Task: estimate the r2SCAN ΔSCF on r2SCAN+rVV10 geometries result for a Cl atom (bonded to Hf of the surface) of intact adsorbed SiH3Cl on hydroxylated monoclinic HfO$_2$($\bar{1}$11) surface (2.3 terminal OH/nm², 2.3 bridging OH/nm²) (θ = 0.76 nm⁻²) (remark: its lab check passed, but had no case like this; partly dissociated, with a bond stretched by over 18%; at best metastable, as a reacted form is lower).
Answer: core-level Cl 2p3/2 binding energy (from the vacuum level of the adsorbate-free surface, calibrated to one measured line) 203.39 eV

Q: What does r²SCAN give for a Ge vacancy near the interface of pseudomorphic Si0.5Ge0.5 on Si(001) (7.7 Å into the Si0.5Ge0.5 from interface 1, at a site bonded to 3 Ge + 1 Si) (remark: one site in one model; a nearby site is lower; a lower state of another sort isn't counted; the defect moves or rebonds away from this site; the same calculation in HSE06 missed its lab check)?
A: The effective correlation energy U (charge -1) is 0.09 eV.